Q: What does PBE+D3 give for Cd₂HgSSe₂(100) (Imm2) (6.4-Å-thick slab)?
A: The calculated band gap is 1.2 eV.